First-principles data

Crystal	System	Theory	Remark	Isotropic ¹¹⁵In hyperfine coupling [MHz]	Principal ¹¹⁵In hyperfine value (smallest in size) [MHz]	Principal ¹¹⁵In hyperfine value (middle in size) [MHz]	Principal ¹¹⁵In hyperfine value (largest in size) [MHz]
indium zinc oxide (amorphous, 5 In per 1 Zn)	In atom (neighbours O at 2.15, 2.16, 2.17 and 2.23 Å; nearest metal Zn at 2.95 Å; 1.94 Å from the defect) with the most spin in its sphere at an O vacancy (charge +1; the missing O was bonded to 4 In; nearest metals In at 1.9 Å, In at 2.1 Å, In at 2.4 Å, In at 2.9 Å and In at 3.7 Å)	r²SCAN	not checked against measurements; a learned potential made the glass; it may ionize in a larger cell; this method's Ga and In couplings were 30 to 70% too small in two measured radicals; the isotropic part lacks core polarization; this form is never the stable one in HSE06	2981	2918	2921	3104
amorphous In-Ga-Zn oxide (In:Ga:Zn = 1:4:1)	In atom (neighbours O at 2.11, 2.11, 2.13, 2.16, 2.30 and 2.33 Å; nearest metal Ga at 3.03 Å; 3.62 Å from the defect) at an O vacancy (charge +1; the missing O was bonded to 2 Ga and 1 Zn; nearest metals Zn at 1.8 Å, Ga at 1.8 Å, Ga at 2.3 Å, Zn at 3.5 Å and In at 3.6 Å)	LAK on r2SCAN geometries	not checked against measurements; a learned potential made the glass; the isotropic part lacks core polarization; this form is never the stable one in HSE06	35.3	34.6	34.9	36.5
amorphous InGaZnO4	In atom (neighbours O at 2.08, 2.10, 2.13, 2.23 and 2.27 Å; nearest metal Ga at 3.04 Å; 2.17 Å from the defect) at an O vacancy (charge +1; the missing O was bonded to 3 In and 1 Zn; nearest metals Zn at 1.8 Å, In at 2.2 Å, In at 2.4 Å, In at 2.5 Å and Zn at 3.0 Å)	HSE06 on r2SCAN geometries	not checked against measurements; a learned potential made the glass; this method's Ga and In couplings were 30 to 70% too small in two measured radicals; the isotropic part lacks core polarization; this form is never the stable one in HSE06	754	706	712	844
amorphous In-Ga-Zn oxide (In:Ga:Zn = 4:2:3)	In atom (neighbours O at 2.15, 2.15, 2.19, 2.23, 2.25 and 2.27 Å; nearest metal Zn at 3.03 Å; 4.32 Å from the defect) at an O vacancy (charge +1; the missing O was bonded to 1 In, 1 Ga and 1 Zn; nearest metals In at 1.5 Å, Zn at 2.1 Å, Zn at 2.8 Å, Ga at 3.2 Å and Ga at 3.4 Å)	HSE06 on r2SCAN geometries	not checked against measurements; a learned potential made the glass; this method's Ga and In couplings were 30 to 70% too small in two measured radicals; the isotropic part lacks core polarization; this form is never the stable one in HSE06	59.6	58.7	59.3	60.9
indium gallium oxide (amorphous, 1 In per 2 Ga)	In atom (neighbours O at 2.12, 2.13, 2.18, 2.21, 2.29 and 2.39 Å; nearest metal Ga at 3.25 Å; 4.34 Å from the defect) at interstitial H (charge 0; as H on metal; nearest metals Ga at 2.1 Å, Ga at 2.5 Å, In at 2.5 Å, Ga at 2.6 Å and Ga at 3.1 Å)	r²SCAN	a learned potential made the glass; this method's Ga and In couplings were 30 to 70% too small in two measured radicals; the isotropic part lacks core polarization; this form is never the stable one in HSE06	34.0	31.3	31.7	39.0
amorphous In-Ga oxide (In:Ga = 2:1)	In atom (neighbours O at 2.10, 2.11, 2.11, 2.14 and 2.21 Å; nearest metal Ga at 3.06 Å; 2.36 Å from the defect) at an O vacancy (charge +1; the missing O was bonded to 4 In; nearest metals In at 2.1 Å, In at 2.2 Å, In at 2.4 Å, In at 2.5 Å and Ga at 3.4 Å)	HSE06 on r2SCAN geometries	not checked against measurements; a learned potential made the glass; it may ionize in a larger cell; this method's Ga and In couplings were 30 to 70% too small in two measured radicals; the isotropic part lacks core polarization; this form is never the stable one in HSE06	464	452	454	486
amorphous In-Ga-Zn-O (In:Ga:Zn = 1:2:1)	In atom (neighbours O at 2.04, 2.11, 2.15, 2.15 and 2.17 Å; nearest metal Zn at 3.12 Å; 2.61 Å from the defect) at an O vacancy (charge +1; the missing O was bonded to 3 In and 1 Ga; nearest metals In at 2.4 Å, In at 2.4 Å, In at 2.6 Å, Ga at 2.9 Å and Zn at 3.1 Å)	LAK on r2SCAN geometries	not checked against measurements; a learned potential made the glass; it may ionize in a larger cell; the isotropic part lacks core polarization; this form is never the stable one in HSE06	80.0	79.0	80.0	81.0
amorphous In-Ga-Zn oxide (In:Ga:Zn = 2:1:2)	In atom (neighbours O at 2.11, 2.11, 2.19, 2.21, 2.23 and 2.59 Å; nearest metal Zn at 2.94 Å; 4.19 Å from the defect) at an O vacancy (charge +1; the missing O was bonded to 2 In and 1 Ga; nearest metals In at 1.7 Å, In at 2.1 Å, Ga at 2.1 Å, Ga at 3.2 Å and Zn at 3.4 Å)	HSE06 on r2SCAN geometries	not checked against measurements; a learned potential made the glass; it may ionize in a larger cell; this method's Ga and In couplings were 30 to 70% too small in two measured radicals; the isotropic part lacks core polarization; this form is never the stable one in HSE06	41.2	40.6	40.8	42.3
amorphous In-Ga-Zn-O (In:Ga:Zn = 5:1:3)	In atom (neighbours O at 2.11, 2.11, 2.12, 2.14 and 2.15 Å; nearest metal Ga at 3.05 Å; 4.4 Å from the defect) at an O vacancy (charge +1; the missing O was bonded to 3 In and 1 Zn; nearest metals Zn at 1.8 Å, In at 2.1 Å, In at 2.2 Å, In at 2.8 Å and Zn at 3.0 Å)	LAK on r2SCAN geometries	not checked against measurements; a learned potential made the glass; it may ionize in a larger cell; the isotropic part lacks core polarization; this form is never the stable one in HSE06	196	192	192	205
amorphous In-Ga-Zn-O (In:Ga:Zn = 4:1:1)	In atom (neighbours O at 2.06, 2.08, 2.12, 2.27 and 2.50 Å; nearest metal In at 3.19 Å; 2.26 Å from the defect) at an O vacancy (charge +1; the missing O was bonded to 3 In and 1 Zn; nearest metals In at 2.0 Å, In at 2.3 Å, Zn at 2.4 Å, In at 2.4 Å and Zn at 3.2 Å)	LAK on r2SCAN geometries	not checked against measurements; a learned potential made the glass; it may ionize in a larger cell; the isotropic part lacks core polarization; this form is never the stable one in HSE06	317	306	308	338
indium gallium oxide (amorphous, 1 In per 1 Ga)	In atom (neighbours O at 2.05, 2.09, 2.12, 2.18 and 2.19 Å; nearest metal Ga at 3.12 Å; 4.66 Å from the defect) at an O vacancy (charge +1; the missing O was bonded to 3 Ga; nearest metals Ga at 1.8 Å, Ga at 2.5 Å, Ga at 2.7 Å, In at 3.0 Å and Ga at 3.3 Å)	HSE06 on r2SCAN geometries	not checked against measurements; a learned potential made the glass; it may ionize in a larger cell; this method's Ga and In couplings were 30 to 70% too small in two measured radicals; the isotropic part lacks core polarization; this form is never the stable one in HSE06	173	170	170	180
amorphous In-Zn oxide (In:Zn = 2:1)	In atom (neighbours O at 2.06, 2.07, 2.10, 2.10 and 2.33 Å; H at 2.29 Å; nearest metal Zn at 3.19 Å; 2.17 Å from the defect) at an O vacancy holding two H (charge +1; as two H on metals; the missing O was bonded to 3 In and 1 Zn; nearest metals In at 2.2 Å, In at 2.2 Å, In at 2.5 Å, Zn at 2.6 Å and In at 3.3 Å)	LAK on r2SCAN geometries	a learned potential made the glass; the structure isn't a minimum in HSE06; the isotropic part lacks core polarization; this form is never the stable one in HSE06	-81.0	-71.0	-86.0	-87.0
amorphous In-Ga-Zn oxide (In:Ga:Zn = 5:1:6)	In atom (neighbours O at 2.11, 2.13, 2.14, 2.14 and 2.33 Å; nearest metal Zn at 3.02 Å; 5.2 Å from the defect) at an O vacancy (charge +1; the missing O was bonded to 2 In and 1 Ga; nearest metals Ga at 1.6 Å, In at 2.0 Å, Zn at 3.2 Å, Zn at 3.3 Å and In at 3.3 Å)	LAK on r2SCAN geometries	not checked against measurements; a learned potential made the glass; the isotropic part lacks core polarization; this form is never the stable one in HSE06	17.6	15.0	15.4	22.4
amorphous In-Ga-Zn oxide (In:Ga:Zn = 1:3:2)	In atom (neighbours O at 2.05, 2.10, 2.11, 2.24 and 2.27 Å; nearest metal Ga at 3.03 Å; 4.26 Å from the defect) at an O vacancy (charge +1; the missing O was bonded to 1 In and 2 Zn; nearest metals In at 2.0 Å, Zn at 2.0 Å, Zn at 2.5 Å, In at 3.4 Å and In at 3.4 Å)	r²SCAN	not checked against measurements; a learned potential made the glass; this method's Ga and In couplings were 30 to 70% too small in two measured radicals; the isotropic part lacks core polarization; this form is never the stable one in HSE06	56.4	55.8	56.3	57.1
amorphous In-Ga-Zn-O (In:Ga:Zn = 1:1:2)	In atom (neighbours O at 2.13, 2.17, 2.20, 2.33, 2.39, 2.46 and 2.57 Å; nearest metal Ga at 3.19 Å; 4.17 Å from the defect) at an O vacancy (charge +1; the missing O was bonded to 1 In, 1 Ga and 1 Zn; nearest metals Ga at 1.6 Å, In at 2.0 Å, Zn at 2.4 Å, Zn at 3.2 Å and Zn at 3.3 Å)	LAK on r2SCAN geometries	not checked against measurements; a learned potential made the glass; the isotropic part lacks core polarization; this form is never the stable one in HSE06	80.0	79.0	79.0	82.0